Task: estimate the hybrid DFT (HSE06) result for the (110) facet of SrTeO₃·H₂O [P2₁/c] (terminated by Te over H, from the bulk band edges).
Answer: EA 1.54 eV

Task: estimate the r²SCAN with HSE06 band edges result for the oxygen self-interstitial (Oᵢ) in ε-silver vanadium oxide (remark: further charges may be stable).
Answer: N_unpaired (q = +1) 1, N_unpaired (q = 0) 0.00 and N_unpaired (q = -2) 0.00